First-principles data

Formula & Symmetry & observed & Functional & Enthalpy of formation [eV/atom] \\
\hline
ZnMg$_2$Te$_3$ & I$\bar{4}$m2 & - & PBEsol & -0.66 \\
Cs3RbPd2C4 & Cm & - & PBEsol & 0.05 \\
SnPb$_2$Li & Fm$\bar{3}$m & - & PET-OMat-S (machine-learned potential) & -0.11 \\
Mg$_2$BaSbAs & C2/m & - & PBEsol & -0.85 \\
SrZn2Sb2 & P-3m1 & - & PBE & -0.48 \\
NbTa$_2$CN$_2$ & P3m1 & - & PET-OMat-S (machine-learned potential) & -0.92 \\
ordered AuAl$_{1.5}$Ga$_{0.5}$ & Pn$\bar{3}$m & - & PET-OMAD-S (machine-learned potential) & -0.39 \\
rock-salt hafnium monocarbide & - & formation enthalpy = -218.8 kJ/mol, or -1.134 eV/atom & RPBE & -1.01 \\